Simulation summary

With SCAN, we obtain for LaIr2 (Fd-3m) a heat of formation of -0.82 eV/atom. When GaP (F-43m) is measured, the formation enthalpy is -102.5 kJ/mol, or -0.5312 eV/atom (zincblende, 300 K). Calculations on zinc-blende GaP with revPBE yield a heat of formation of -0.43 eV/atom. In experiments on LiCl (Fm-3m), the formation enthalpy is -408 kJ/mol (cubic). Calculations on rock-salt LiCl (Fm-3m, cubic) with BEEF-vdW yield a heat of formation of -1.96 eV/atom. With PBE0, we obtain for InHg7S6Cl5 (P-1, triclinic) a heat of formation of -0.57 eV/atom.